DFT results

crystalline HfW in contact with amorphous Al2O3, with 2 interfacial O atoms per nm²; r²SCAN (remark: a learned potential made the glass; this method failed its lab check); Φ_m,eff: 3.862 eV
rhombohedral GeSb2Te4 (0001) covered by cubic InAs (111)A; r²SCAN+rVV10 with HSE06 band edges; valence band offset ΔE_v (positive if lower in GeSb2Te4): 0.24 eV
interface of In0.625Al0.0625Ga0.3125P with InP, pseudomorphic on InP(001); HSE06+SOC; conduction band offset ΔE_c (positive if lower in In0.625Al0.0625Ga0.3125P): -0.167 eV; valence band offset ΔE_v (positive if lower in InP): 0.114 eV; calculated band gap E_g of In0.625Al0.0625Ga0.3125P: 1.438 eV; calculated band gap E_g of InP: 1.384 eV
P4/mmm TiAl(110) on F-43m GaAs(100); r²SCAN+rVV10 with HSE06 band edges (remark: this method failed a lab check: a barrier's change between two metals on one substrate); Φ_Bn: 1.15 eV; Φ_Bp: 0.16 eV